First-principles data

We ran r2SCAN+U shifted to the HSE06 gap on 6H-perovskite Ba₃CoSb₂O₉ and found that its refractive index at long wavelengths is 1.96, its electronic permittivity is 3.85, its refractive index at 589 nm is 2.00, its birefringence at long wavelengths is 0.009, its birefringence at 589 nm is 0.010 and its Abbe number is 35.
When TbZnSn₂ [P4/nmm, no. 129] is calculated with DFT (r2SCAN), the mean Bader basin volume (Tb) is 18.4 Å³, the mean Bader basin volume (Zn) is 17.5 Å³ and the mean Bader basin volume (Sn) is 28.5 Å³.
When Sr₈Ag₂Au [C2/m, no. 12] is calculated with DFT (r2SCAN), the resistivity times mean free path along worst axis is 41.6 ×10⁻¹⁶ Ω m².
We ran DFT (r2SCAN) on AuSb₂As [Pmm2, no. 25] and found that its resistivity times mean free path along worst axis is 15.2 ×10⁻¹⁶ Ω m².
When CaMg₃Ag [Cmmm, no. 65] is calculated with DFT (r2SCAN), the bulk modulus is 40 GPa.
When RbEuW₂O₈ [C2/c, no. 15] is calculated with DFT (r2SCAN), the distance to the next valence band of its spin is 0.00 eV.
When C₁₀H₉N₃OS [P1̄, no. 2] is calculated with r2SCAN+rVV10, the electron density of states mass is 12 m_e, the effective density of conduction states at 300 K is 1.1e+21 per cm³, the distance to the next conduction band is 0.01 eV, the hole mass is 8.8 m_e, the hole density of states mass is 9.6 m_e and the effective density of valence states at 300 K is 7.5e+20 per cm³.
When La₂Ru₁₂Si₇ [P6̄, no. 174] is calculated with DFT (r2SCAN), the reflectance (450 nm) is 51 %, the reflectance (550 nm) is 57 %, the reflectance (633 nm) is 56 % and the reflectance (650 nm) is 56 %.
We ran DFT (r2SCAN) on AgPS₂ [R3̄, no. 148] and found that its electron mass (in the ab plane) is 2.5 m_e and its electron mass (along c) is 1.7 m_e.
We ran DFT (r2SCAN) on Sc2Rh4Pd2B [I4/mmm] and found that its permittivity at 633 nm (ε1) is 11 and its permittivity at 633 nm (ε2) is 27.
We ran r2SCAN+rVV10 on Sr4SbTe2Br [I4/mmm] and found that its volume is 36.4 Å³/atom.
When Y₅Sb₃ [Pnma, no. 62] is calculated with r2SCAN+rVV10, the states at the Fermi level per eV per atom of its element (Y 4d) is 0.94, the states at the Fermi level per eV per atom of its element (Sb 5s) is 0.006 and the states at the Fermi level per eV per atom of its element (Sb 5p) is 0.081.
When C₁₈H₁₂FeN₅O₃ [P2₁, no. 4] is calculated with r2SCAN+rVV10, the mean Bader basin volume (Fe) is 9.2 Å³, the mean Bader basin volume (C) is 9.9 Å³, the mean Bader basin volume (O) is 18.3 Å³, the mean Bader basin volume (N) is 12.3 Å³ and the mean Bader basin volume (H) is 6.0 Å³.
We ran DFT (r2SCAN) on SrCa₂In₂Ge [Cmcm, no. 63] and found that its unscreened plasma energy of free electrons is 2.75 eV, its least unscreened plasma energy over polarisations is 1.34 eV, its lowest plasmon is 11.41 eV, its sunlight absorbed by an opaque piece is 51 %, its daylight through a 10 nm film is 27 % and its width of hyperbolic range is 0.57 eV.
When Ti₄TaRh₃ [P4/mmm, no. 123] is calculated with DFT (r2SCAN) (remark: elastically unstable), the density is 9.20 g/cm³.
We ran DFT (r2SCAN) on cuspidine-type Gd₄Ga₂O₉ and found that its gap slope with pressure is 28.8 meV/GPa, its calculated gap slope with log volume is -3.37 eV, its calculated least direct gap slope with log volume is -3.37 eV, its log moment slope with log volume is 0.01 and its hydrostatic bulk modulus is 117 GPa.